Relaxed structures from a DFT study of these cases:
- a Si dangling bond (backed by two Si and one O) with added OH near the interface of SiO2 on Si(001)
- a Si dangling bond (backed by two Si and one O) near the interface of SiO2 on Si(001)

They can include metastable forms and reference structures, such as a clean host or a free molecule. Learned potentials proposed many of the starting structures, and made any amorphous part.

A periodic cell (H6O87Si166), relaxed in r2SCAN:
259
Lattice="12.1738 0 0 0 12.1738 0 -0.3008 0.1299 29.8115" pbc="T T T"
O 0.973 8.328 0.001
O 5.978 6.07 0.101
Si 9.365 11.25 0.113
O 3.817 1.39 0.212
Si 2.468 8.951 0.405
Si 2.267 0.925 0.539
O 10.423 10.09 0.479
Si 4.49 5.553 0.638
Si 11.733 7.678 0.63
Si 7.12 10.567 0.63
Si 5.296 1.924 0.698
Si 11.914 3.91 0.732
Si 7.467 6.617 0.668
Si 9.566 3.285 0.893
O 9.884 0.306 1.014
Si 2.328 10.983 1.682
Si 3.524 7.341 1.825
Si 6.119 0.081 1.925
Si 1.121 2.435 1.949
Si 7.21 8.588 1.931
Si 10.913 9.432 1.923
Si 8.419 4.967 2.035
Si 12.107 5.87 1.983
Si 4.827 3.738 2.071
Si 9.667 1.396 2.219
Si 4.179 11.562 3.148
Si 5.331 8.01 3.242
Si 0.52 10.419 3.165
Si 2.924 3.142 3.317
Si 1.769 6.642 3.26
Si 9.045 9.094 3.331
Si 7.809 0.691 3.436
Si 6.648 4.286 3.412
Si 10.252 5.557 3.387
Si 11.586 1.785 3.45
Si 1.128 8.551 4.545
Si 3.549 1.222 4.564
Si 5.996 6.181 4.645
Si 4.756 9.805 4.63
Si 10.88 3.681 4.696
Si 2.368 4.919 4.725
Si 8.446 10.963 4.671
Si -0.045 12.111 4.724
Si 7.208 2.484 4.791
Si 9.655 7.345 4.762
Si 1.783 0.612 6.021
Si 5.335 1.837 6.024
Si 4.204 5.531 6.042
Si 11.525 7.973 6.022
Si 2.933 9.158 5.975
Si 6.598 10.371 6.014
Si 10.264 11.559 6.049
Si 9.067 3.075 6.082
Si 0.524 4.309 6.05
Si 7.803 6.739 6.063
Si 9.671 1.231 7.402
Si 1.144 2.457 7.372
Si 4.778 3.679 7.386
Si 8.43 4.906 7.418
Si -0.072 6.138 7.395
Si 3.568 7.356 7.382
Si 7.206 8.562 7.414
Si 10.881 9.758 7.422
Si 2.359 10.968 7.384
Si 5.987 12.197 7.383
Si 7.824 0.64 8.738
Si 11.495 1.859 8.748
Si 2.957 3.081 8.745
Si 6.601 4.275 8.763
Si 10.271 5.526 8.754
Si 1.753 6.729 8.753
Si 5.388 7.942 8.773
Si 9.043 9.148 8.776
Si 0.532 10.397 8.762
Si 4.173 11.575 8.752
Si -0.076 0.055 10.123
Si 3.561 1.248 10.098
Si 7.233 2.461 10.119
Si 10.897 3.695 10.112
Si 2.372 4.902 10.117
Si 5.985 6.097 10.138
Si 9.637 7.309 10.142
Si 1.123 8.552 10.099
Si 4.782 9.768 10.125
Si 8.435 11 10.107
Si 1.745 0.662 11.489
Si 5.391 1.847 11.452
Si 9.062 3.104 11.473
Si 0.566 4.28 11.479
Si 4.167 5.5 11.527
Si 7.813 6.683 11.514
Si 11.478 7.933 11.466
Si 2.945 9.142 11.455
Si 6.608 10.398 11.468
Si 10.258 11.628 11.464
Si 9.679 1.299 12.832
Si -0.033 6.108 12.816
Si 7.186 8.552 12.797
Si 10.83 9.771 12.782
Si 2.325 10.964 12.783
Si 5.994 12.225 12.835
Si 1.184 2.485 12.899
Si 4.805 3.64 12.855
Si 8.444 4.868 12.923
Si 3.529 7.351 12.866
Si 8.985 9.203 14.132
Si 0.491 10.335 14.112
Si 4.139 11.553 14.141
Si 7.828 0.742 14.171
Si 11.498 1.9 14.223
Si 10.354 5.522 14.19
Si 5.373 7.981 14.179
Si 3.049 3.012 14.293
Si 6.577 4.229 14.284
Si 1.732 6.702 14.264
Si 9.714 7.406 15.448
Si 5.976 6.164 15.504
Si 8.365 11.067 15.459
Si -0.109 12.161 15.455
Si 3.592 1.103 15.637
Si 10.93 3.723 15.635
Si 2.505 4.892 15.61
Si 1.041 8.551 15.578
Si 4.77 9.784 15.564
Si 7.147 2.393 15.75
Si 7.941 6.591 16.67
Si 1.781 0.108 16.824
Si 2.827 9.354 16.834
Si 6.436 10.929 16.795
Si 10.262 11.457 16.776
Si 8.89 3.565 16.871
Si 0.686 4.328 16.94
Si 11.237 8.472 16.905
Si 5.539 1.052 17.011
Si 4.303 5.571 17.029
O 8.293 5.064 17.166
O 10.718 9.97 17.27
O 2.325 10.825 17.339
O 0.408 5.792 17.602
H 4.794 4.346 17.731
O 7.846 7.626 17.928
O 9.991 0.141 18.137
O 1.287 0.774 18.224
H 9.772 1.08 18.156
O 1.036 3.359 18.211
O 3.064 8.423 18.178
O 6.875 10.159 18.192
O 9.261 3.068 18.406
O 11.324 7.839 18.411
Si 4.139 7.298 18.667
Si 11.711 6.341 18.846
Si 7.024 8.677 18.832
O 10.385 5.439 18.982
O 5.533 8.07 18.979
Si 1.595 2.106 19.066
Si 4.612 1.357 19.212
O 3.207 2.213 19.256
Si 9.677 4.125 19.592
O 4.328 12.03 19.806
O 3.711 6.71 20.144
O 5.637 2.138 20.199
O 0.417 6.322 20.18
O 7.827 8.811 20.224
O 8.391 4.613 20.409
O 0.802 1.987 20.473
O 10.754 3.387 20.503
H 2.135 11.012 20.588
O 6.068 5.712 20.794
O 8.019 1.471 21.073
H 2.411 7.956 21.1
O 8.72 11.14 21.146
Si 3.466 11.392 21.052
O 10.611 0.862 21.18
Si 11.551 2.188 21.208
Si 4.707 6.352 21.396
Si 6.569 2.026 21.516
Si 7.275 4.918 21.517
Si 8.121 9.696 21.547
Si 9.12 0.435 21.659
Si 0.541 6.933 21.668
O 4.213 10.096 21.672
O 1.721 8.029 21.768
O 6.744 3.514 22.13
O 11.322 7.639 22.058
O 3.357 0.349 22.209
O 5.069 7.698 22.202
O 4.006 5.239 22.331
O 6.723 9.823 22.336
O 9.194 9.021 22.528
O 5.876 1.068 22.637
O 0.784 5.665 22.643
Si 5.234 9.259 22.591
O 11.795 2.661 22.735
O 7.795 5.843 22.742
Si 4.35 1.131 23.21
O 3.913 2.681 23.171
O 9.973 4.567 23.2
Si 10.395 8.229 23.228
O 9.015 0.539 23.275
Si 3.88 4.226 23.588
Si 11.005 3.514 23.863
Si 8.957 5.647 23.854
O 9.746 7.029 24.113
Si 1.08 5.303 24.182
O 11.293 9.145 24.224
O 4.97 9.428 24.19
O 2.456 4.488 24.294
O 11.295 0.236 24.459
Si 9.845 0.935 24.594
O 4.255 0.449 24.683
O 5.046 4.508 24.684
O 10.099 2.522 24.757
O -0.094 4.332 24.751
O 1.152 6.668 25.027
O 1.7 11.995 24.958
O 4.804 7.05 25.129
O 8.372 5.107 25.252
Si 5.431 8.506 25.446
O 7.058 8.495 25.594
Si 0.222 12.158 25.602
Si 11.181 9.377 25.833
Si 3.09 12.277 25.757
O 9.065 0.446 25.898
Si 4.944 5.619 25.86
O 9.587 9.427 26.091
O -0.242 10.751 26.297
Si 1.12 7.376 26.477
O 2.261 8.525 26.503
O 0.316 1.318 26.561
O 11.864 8.133 26.635
Si 8.07 9.263 26.611
O 2.912 1.397 26.726
Si 7.747 5.072 26.735
O 3.312 11.007 26.728
O 3.673 5.253 26.766
O 6.278 5.744 26.752
O 7.453 10.75 26.811
O 4.819 8.973 26.876
O 7.458 3.55 27.18
Si 8.275 12.093 27.183
Si 3.325 9.481 27.254
Si 1.559 1.928 27.453
O 1.749 3.549 27.613
O 1.382 6.208 27.59
O 8.735 5.874 27.745
O 7.266 1.032 27.757
Si 2.474 5.006 27.811
O 8.168 8.468 28.014
Si 7.284 2.515 28.4
O 9.322 11.726 28.359
Si 8.74 7.149 28.782
O 3.024 9.385 28.844
O 1.274 1.21 28.881
H -0.16 4.28 29.134
O 5.893 2.614 29.24
H 6.033 10.482 29.197
O 8.562 2.795 29.345
O 3.159 5.155 29.275
O 10.269 7.422 29.317

A periodic cell (H6O87Si166), relaxed in r2SCAN:
259
Lattice="12.1738 0 0 0 12.1738 0 -0.3008 0.1299 29.8115" pbc="T T T"
O 0.975 8.327 0
O 5.981 6.07 0.103
Si 9.366 11.248 0.116
O 3.818 1.388 0.212
Si 2.47 8.95 0.404
Si 2.267 0.924 0.539
O 10.425 10.087 0.48
Si 4.492 5.553 0.639
Si 11.737 7.677 0.632
Si 7.121 10.565 0.631
Si 5.295 1.922 0.701
Si 11.915 3.908 0.731
Si 7.468 6.619 0.675
Si 9.568 3.284 0.893
O 9.886 0.304 1.015
Si 2.33 10.982 1.681
Si 3.526 7.34 1.824
Si 6.12 0.079 1.925
Si 1.122 2.433 1.949
Si 7.21 8.589 1.935
Si 10.916 9.43 1.925
Si 8.421 4.965 2.035
Si 12.11 5.867 1.982
Si 4.827 3.737 2.071
Si 9.668 1.395 2.22
Si 4.18 11.559 3.147
Si 5.332 8.008 3.243
Si 0.522 10.416 3.164
Si 2.925 3.14 3.316
Si 1.772 6.64 3.259
Si 9.047 9.092 3.332
Si 7.811 0.688 3.435
Si 6.65 4.283 3.411
Si 10.255 5.554 3.386
Si 11.588 1.782 3.45
Si 1.131 8.548 4.543
Si 3.55 1.219 4.563
Si 5.998 6.178 4.644
Si 4.757 9.803 4.631
Si 10.882 3.678 4.694
Si 2.37 4.916 4.723
Si 8.447 10.96 4.671
Si -0.043 12.108 4.723
Si 7.21 2.481 4.789
Si 9.658 7.341 4.761
Si 1.784 0.607 6.02
Si 5.336 1.832 6.022
Si 0.526 4.305 6.048
Si 4.207 5.527 6.04
Si 11.527 7.969 6.021
Si 2.935 9.155 5.974
Si 6.6 10.367 6.013
Si 10.266 11.555 6.048
Si 9.07 3.071 6.08
Si 7.806 6.734 6.06
Si 9.673 1.227 7.4
Si 1.146 2.453 7.37
Si 4.78 3.674 7.383
Si 8.433 4.901 7.415
Si -0.07 6.133 7.393
Si 3.571 7.352 7.379
Si 7.209 8.557 7.411
Si 10.883 9.754 7.42
Si 2.36 10.963 7.383
Si 5.989 12.193 7.381
Si 7.826 0.636 8.736
Si 11.498 1.855 8.746
Si 2.959 3.076 8.741
Si 1.757 6.724 8.749
Si 4.175 11.57 8.749
Si 6.603 4.268 8.759
Si 10.273 5.519 8.751
Si 5.393 7.936 8.768
Si 9.046 9.142 8.774
Si 0.533 10.391 8.761
Si -0.072 0.051 10.12
Si 3.563 1.243 10.094
Si 7.235 2.455 10.117
Si 10.899 3.689 10.109
Si 2.374 4.897 10.114
Si 5.989 6.088 10.133
Si 9.639 7.301 10.138
Si 1.124 8.544 10.096
Si 4.788 9.762 10.117
Si 8.438 10.995 10.103
Si 5.393 1.842 11.448
Si 2.951 9.133 11.443
Si 1.748 0.659 11.486
Si 9.064 3.097 11.471
Si 0.569 4.274 11.475
Si 4.171 5.491 11.522
Si 7.816 6.671 11.509
Si 11.48 7.92 11.463
Si 6.612 10.392 11.463
Si 10.261 11.624 11.46
Si 9.682 1.293 12.829
Si -0.035 6.095 12.818
Si 7.188 8.541 12.786
Si 10.834 9.763 12.771
Si 2.337 10.956 12.769
Si 5.999 12.22 12.83
Si 1.186 2.482 12.896
Si 4.808 3.635 12.853
Si 8.447 4.859 12.924
Si 3.531 7.343 12.857
Si 8.989 9.188 14.117
Si 0.506 10.319 14.09
Si 4.144 11.548 14.135
Si 7.83 0.739 14.168
Si 11.499 1.9 14.221
Si 10.357 5.498 14.198
Si 5.374 7.974 14.168
Si 3.051 3.009 14.291
Si 6.579 4.22 14.285
Si 1.737 6.691 14.256
Si 9.721 7.396 15.437
Si 8.363 11.049 15.438
Si -0.084 12.15 15.419
Si 5.976 6.161 15.495
Si 3.593 1.097 15.63
Si 2.506 4.887 15.611
Si 1.052 8.542 15.563
Si 4.774 9.776 15.556
Si 10.922 3.7 15.659
Si 7.154 2.387 15.755
Si 7.943 6.592 16.654
Si 10.287 11.437 16.699
Si 1.783 0.101 16.817
Si 2.83 9.348 16.826
Si 6.437 10.923 16.785
Si 8.885 3.547 16.91
Si 0.684 4.321 16.94
Si 11.249 8.459 16.888
Si 5.538 1.048 17.005
Si 4.309 5.571 17.027
O 8.292 5.066 17.129
O 10.722 9.958 17.241
O 2.328 10.817 17.332
O 0.405 5.784 17.604
H 4.802 4.348 17.731
O 10.102 0.333 17.922
O 7.845 7.625 17.917
O 1.288 0.766 18.215
O 1.045 3.356 18.21
O 3.067 8.421 18.172
O 6.898 10.167 18.188
O 11.347 7.849 18.402
H 9.356 0.256 18.522
O 9.183 3.122 18.464
Si 4.145 7.301 18.663
Si 11.714 6.348 18.845
Si 7.031 8.678 18.823
O 10.374 5.471 18.988
O 5.536 8.084 18.974
Si 1.588 2.096 19.06
Si 4.61 1.356 19.209
O 3.201 2.201 19.259
Si 9.665 4.164 19.614
O 4.338 12.029 19.811
O 3.714 6.721 20.143
O 5.633 2.146 20.192
O 0.421 6.33 20.179
O 7.84 8.818 20.213
O 0.789 1.978 20.465
O 10.762 3.419 20.501
O 8.416 4.676 20.474
H 2.139 11.012 20.581
O 6.065 5.727 20.808
O 8.007 1.478 21.082
H 2.405 7.968 21.098
O 8.714 11.159 21.115
Si 3.466 11.398 21.052
O 10.588 0.878 21.166
Si 11.538 2.203 21.193
Si 4.699 6.363 21.401
Si 6.555 2.039 21.516
Si 7.266 4.94 21.548
Si 8.126 9.707 21.535
Si 9.108 0.446 21.671
Si 0.541 6.937 21.668
O 4.213 10.109 21.683
O 1.723 8.031 21.774
O 6.732 3.524 22.132
O 11.322 7.645 22.06
O 3.346 0.36 22.204
O 5.064 7.71 22.206
O 3.995 5.252 22.335
O 6.728 9.831 22.323
O 9.209 9.053 22.518
O 5.864 1.078 22.634
O 0.78 5.667 22.644
Si 5.239 9.269 22.593
O 11.777 2.664 22.727
O 7.758 5.855 22.792
Si 4.338 1.14 23.207
O 3.903 2.69 23.168
O 9.963 4.587 23.202
Si 10.397 8.243 23.226
O 9.009 0.521 23.284
Si 3.872 4.235 23.589
Si 10.991 3.522 23.853
Si 8.951 5.663 23.871
O 9.734 7.052 24.111
Si 1.072 5.304 24.183
O 11.296 9.155 24.226
O 4.986 9.438 24.193
O 2.45 4.493 24.299
O 11.293 0.246 24.461
Si 9.841 0.938 24.599
O 4.248 0.455 24.679
O 10.081 2.529 24.742
O -0.103 4.33 24.745
O 5.042 4.513 24.682
O 1.141 6.669 25.029
O 1.697 12.001 24.958
O 4.808 7.055 25.128
O 8.395 5.114 25.276
Si 5.438 8.509 25.448
O 7.065 8.494 25.598
Si 0.221 12.166 25.604
Si 11.184 9.384 25.836
Si 3.088 12.28 25.756
O 9.065 0.452 25.905
Si 4.946 5.624 25.858
O 9.59 9.433 26.093
O -0.242 10.759 26.3
Si 1.121 7.379 26.478
O 2.265 8.524 26.498
O 0.315 1.326 26.561
O 11.867 8.141 26.638
Si 8.075 9.265 26.615
O 2.912 1.398 26.727
Si 7.749 5.073 26.748
O 3.312 11.007 26.723
O 3.674 5.261 26.766
O 6.281 5.747 26.75
O 7.454 10.751 26.812
O 4.823 8.977 26.877
O 7.454 3.55 27.185
Si 8.275 12.093 27.187
Si 3.327 9.482 27.251
Si 1.56 1.932 27.454
O 1.752 3.553 27.612
O 1.383 6.212 27.591
O 7.264 1.031 27.761
Si 2.477 5.011 27.811
O 8.732 5.87 27.767
O 8.173 8.469 28.017
Si 7.283 2.513 28.404
O 9.322 11.725 28.362
Si 8.741 7.152 28.792
O 3.024 9.385 28.841
O 1.274 1.213 28.88
H -0.158 4.275 29.133
O 5.892 2.614 29.243
H 6.036 10.478 29.198
O 8.563 2.791 29.347
O 3.162 5.157 29.275
O 10.273 7.423 29.32

A periodic cell (H6O87Si166), relaxed in r2SCAN:
259
Lattice="12.1738 0 0 0 12.1738 0 -0.3008 0.1299 29.8115" pbc="T T T"
O 5.974 6.071 0.097
Si 9.361 11.253 0.096
O 3.811 1.388 0.206
Si 2.464 8.95 0.399
Si 2.261 0.924 0.535
O 10.42 10.094 0.467
Si 4.485 5.553 0.633
Si 11.729 7.679 0.627
Si 7.117 10.567 0.619
Si 5.29 1.92 0.694
Si 11.909 3.91 0.724
Si 7.461 6.618 0.67
Si 9.561 3.285 0.884
O 9.877 0.31 0.996
Si 2.324 10.982 1.676
Si 3.519 7.34 1.819
Si 6.115 0.078 1.918
Si 1.116 2.435 1.943
Si 7.204 8.592 1.926
Si 10.908 9.436 1.913
Si 8.414 4.965 2.03
Si 12.103 5.869 1.977
Si 4.822 3.736 2.064
Si 9.662 1.395 2.208
Si 4.175 11.56 3.142
Si 5.326 8.011 3.236
Si 0.515 10.418 3.158
Si 2.919 3.141 3.31
Si 1.765 6.641 3.255
Si 9.041 9.095 3.323
Si 7.806 0.689 3.427
Si 11.581 1.782 3.442
Si 6.643 4.284 3.405
Si 10.248 5.555 3.381
Si 1.123 8.55 4.538
Si 3.545 1.22 4.557
Si 5.992 6.18 4.637
Si 4.751 9.804 4.625
Si 10.875 3.678 4.688
Si 2.364 4.918 4.718
Si 8.442 10.962 4.665
Si 12.124 12.11 4.717
Si 7.204 2.481 4.783
Si 9.652 7.345 4.753
Si 1.778 0.61 6.013
Si 5.331 1.834 6.016
Si 0.519 4.306 6.042
Si 4.201 5.53 6.035
Si 11.521 7.972 6.016
Si 2.928 9.157 5.969
Si 6.594 10.369 6.007
Si 10.26 11.557 6.043
Si 9.063 3.072 6.074
Si 7.8 6.737 6.054
Si 9.667 1.229 7.395
Si 1.14 2.455 7.364
Si 4.774 3.677 7.377
Si 8.427 4.904 7.409
Si -0.076 6.135 7.388
Si 3.565 7.355 7.375
Si 7.203 8.56 7.406
Si 10.876 9.756 7.416
Si 2.355 10.966 7.378
Si 5.983 12.195 7.375
Si 7.819 0.638 8.732
Si 11.491 1.857 8.741
Si 2.954 3.08 8.735
Si 10.267 5.522 8.746
Si 1.751 6.726 8.745
Si 4.169 11.574 8.745
Si 6.598 4.271 8.754
Si 5.386 7.939 8.764
Si 9.039 9.145 8.77
Si 0.527 10.394 8.755
Si -0.079 0.053 10.116
Si 3.558 1.247 10.088
Si 7.229 2.459 10.112
Si 10.893 3.693 10.105
Si 2.369 4.899 10.11
Si 5.983 6.091 10.128
Si 9.633 7.304 10.134
Si 1.12 8.548 10.091
Si 4.782 9.766 10.115
Si 8.43 10.998 10.1
Si 5.386 1.847 11.445
Si 2.946 9.138 11.441
Si 1.742 0.663 11.479
Si 9.058 3.102 11.466
Si 0.564 4.277 11.47
Si 4.167 5.493 11.519
Si 7.809 6.676 11.506
Si 11.475 7.925 11.456
Si 6.604 10.397 11.464
Si 10.254 11.626 11.456
Si 9.675 1.297 12.824
Si -0.039 6.101 12.811
Si 7.181 8.545 12.787
Si 10.828 9.766 12.767
Si 2.33 10.963 12.766
Si 5.988 12.228 12.83
Si 1.181 2.485 12.891
Si 4.804 3.637 12.854
Si 8.439 4.863 12.92
Si 3.53 7.347 12.852
Si 8.985 9.19 14.116
Si 0.498 10.327 14.087
Si 4.132 11.556 14.137
Si 7.822 0.748 14.164
Si 11.494 1.9 14.213
Si 10.35 5.508 14.189
Si 1.735 6.696 14.248
Si 5.368 7.979 14.171
Si 3.044 3.012 14.29
Si 6.576 4.222 14.288
Si 9.718 7.399 15.44
Si 8.35 11.055 15.428
Si -0.106 12.15 15.421
Si 5.973 6.164 15.497
Si 3.583 1.104 15.639
Si 10.917 3.707 15.64
Si 2.5 4.894 15.605
Si 1.056 8.548 15.553
Si 4.768 9.786 15.557
Si 7.155 2.39 15.762
Si 7.941 6.59 16.659
Si 10.255 11.431 16.705
Si 1.761 0.105 16.814
Si 2.825 9.36 16.827
Si 6.434 10.929 16.787
Si 8.895 3.549 16.91
Si 0.673 4.328 16.926
Si 11.26 8.463 16.878
Si 5.538 1.049 17.003
Si 4.3 5.575 17.024
O 8.292 5.064 17.136
O 10.739 9.963 17.228
O 2.312 10.826 17.338
O 0.388 5.784 17.6
H 4.787 4.351 17.73
O 7.843 7.623 17.92
O 9.843 0.224 17.956
O 1.223 0.766 18.211
O 1.032 3.357 18.193
O 3.062 8.43 18.172
O 6.877 10.158 18.181
O 11.375 7.873 18.398
O 9.25 3.14 18.456
H 10.47 0.397 18.665
Si 4.136 7.304 18.662
Si 11.719 6.369 18.846
Si 7.024 8.677 18.822
Si 1.572 2.099 19.045
O 10.361 5.525 19.009
O 5.532 8.075 18.976
Si 4.603 1.35 19.2
O 3.182 2.18 19.227
Si 9.675 4.196 19.613
O 4.333 12.025 19.805
O 3.704 6.723 20.142
O 5.595 2.159 20.198
O 0.439 6.343 20.173
O 7.83 8.818 20.213
O 0.778 1.996 20.455
O 10.782 3.478 20.514
O 8.401 4.666 20.458
H 2.135 11.01 20.578
O 6.058 5.727 20.801
Si 3.462 11.396 21.048
O 10.567 0.908 21.057
O 7.977 1.48 21.052
H 2.408 7.982 21.114
O 8.722 11.154 21.121
Si 11.526 2.229 21.181
Si 4.694 6.365 21.396
Si 6.536 2.042 21.507
Si 7.257 4.938 21.539
Si 8.122 9.708 21.532
Si 9.098 0.462 21.616
Si 0.544 6.94 21.667
O 4.207 10.108 21.682
O 1.725 8.033 21.791
O 6.722 3.525 22.128
O 11.321 7.645 22.052
O 3.338 0.361 22.198
O 5.062 7.711 22.201
O 3.992 5.253 22.332
O 6.724 9.836 22.322
O 9.199 9.04 22.515
O 5.856 1.078 22.63
O 0.774 5.663 22.636
Si 5.237 9.269 22.59
O 11.741 2.629 22.731
O 7.758 5.853 22.78
O 9.046 0.575 23.23
Si 4.33 1.14 23.202
O 3.894 2.69 23.164
O 9.95 4.569 23.206
Si 10.393 8.237 23.22
Si 3.869 4.235 23.585
Si 10.98 3.51 23.862
Si 8.944 5.657 23.865
O 9.738 7.039 24.103
Si 1.068 5.302 24.175
O 11.288 9.15 24.222
O 4.98 9.436 24.19
O 2.447 4.495 24.294
O 11.288 0.236 24.457
Si 9.841 0.939 24.581
O 4.24 0.452 24.673
O -0.102 4.321 24.734
O 5.038 4.51 24.679
O 10.087 2.524 24.774
O 1.13 6.666 25.022
O 1.69 11.994 24.955
O 4.798 7.051 25.121
O 8.381 5.116 25.27
Si 5.43 8.504 25.443
O 7.057 8.486 25.594
Si 0.214 12.159 25.602
Si 11.174 9.379 25.831
Si 3.081 12.275 25.751
O 9.034 0.425 25.86
Si 4.938 5.622 25.854
O 9.58 9.427 26.088
O -0.251 10.752 26.298
Si 1.111 7.376 26.473
O 2.256 8.521 26.494
O 0.309 1.32 26.558
O 11.857 8.136 26.634
Si 8.065 9.259 26.611
O 2.905 1.394 26.722
Si 7.739 5.075 26.744
O 6.271 5.749 26.749
O 3.307 11.003 26.718
O 3.666 5.258 26.761
O 7.441 10.743 26.81
O 4.814 8.97 26.872
O 7.444 3.551 27.177
Si 3.319 9.477 27.247
Si 8.265 12.089 27.166
Si 1.553 1.928 27.45
O 1.745 3.549 27.607
O 1.374 6.207 27.585
O 7.263 1.033 27.742
Si 2.469 5.007 27.806
O 8.724 5.868 27.761
O 8.164 8.466 28.014
O 9.319 11.729 28.34
Si 7.278 2.512 28.394
Si 8.734 7.15 28.788
O 3.016 9.383 28.836
O 1.268 1.21 28.877
H -0.164 4.279 29.127
O 5.887 2.606 29.235
H 6.025 10.48 29.19
O 8.556 2.794 29.337
O 3.154 5.156 29.27
O 10.265 7.422 29.315
O 0.668 8.457 29.806
